ωB97X-D3(BJ) gives gaseous MgCl(OMe)⁺ (doublet, cation of: chloro(methoxo)magnesium) a Mg–Cl distance of 2.122 Å, a Mg–O distance of 1.958 Å and a Cl–Mg–O angle of 178 degrees.

ωB97X-D3(BJ) gives gaseous MgClI (name: chloroiodomagnesium) a Mg–Cl distance of 2.170 Å, a Mg–I distance of 2.500 Å and a Cl–Mg–I angle of 180 degrees.

ωB97X-D3(BJ) predicts that gaseous MgCl⁺ (singlet, cation of: magnesium monochloride) has a Mg–Cl distance of 2.103 Å.

ωB97X-D3(BJ) gives gaseous MgCl(SMe) (name: chloro(methanethiolato)magnesium) a Mg–Cl distance of 2.178 Å, a Mg–S distance of 2.263 Å and a Cl–Mg–S angle of 179 degrees.

ωB97X-D3(BJ) gives gaseous MgCl(OiPr)⁺ (doublet, cation of: chloro(isopropoxo)magnesium) a Mg–Cl distance of 2.128 Å, a Mg–O distance of 1.904 Å and a Cl–Mg–O angle of 176 degrees.

ωB97X-D3(BJ) predicts that gaseous MgCl(NH2)⁻ (doublet, anion of: amidochloromagnesium) has a Mg–Cl distance of 2.320 Å, a Mg–N distance of 1.947 Å and a Cl–Mg–N angle of 118 degrees.

ωB97X-D3(BJ) gives gaseous MgCl(OH)⁻ (doublet, anion of: chloro(hydroxo)magnesium) a Mg–Cl distance of 2.307 Å, a Mg–O distance of 1.871 Å and a Cl–Mg–O angle of 122 degrees.

ωB97X-D3(BJ) gives gaseous MgCl(NCO)⁺ (doublet, cation of: chloro(isocyanato)magnesium) a Mg–Cl distance of 2.120 Å, a Mg–N distance of 2.052 Å and a Cl–Mg–N angle of 180 degrees.

PBE0-D3(BJ) predicts that gaseous MgCl(OMe) has a central-atom-to-ligand Mg-Cl distance of 2.176 Å, a central-atom-to-ligand Mg-O distance of 1.749 Å, an intrinsic atomic orbital charge on the central Mg of 1.68 e and a q(Mg) of the central atom from Bader analysis of 1.73 e.

ωB97X-D3(BJ) predicts that gaseous MgCl(SH)⁻ (doublet, anion of: chloro(sulfanyl)magnesium) has a Mg–Cl distance of 2.310 Å, a Mg–S distance of 2.389 Å and a Cl–Mg–S angle of 114 degrees.